Simulation summary

* F₆NaTlZr in P-31c: r2SCAN + spin-orbit coupling VB spin splitting 0.00 meV, valence-band spin-splitting coefficient α 0.00 eV Å, energy separation of the spin-split conduction bands 0.00 meV, conduction band spin splitting parameter α_c 0.00 eV Å
* GeSeTe₃Zr in Cmc2₁: r2SCAN + spin-orbit coupling VB spin splitting 29 meV, valence-band spin-splitting coefficient α 0.48 eV Å, energy separation of the spin-split conduction bands 0.00 meV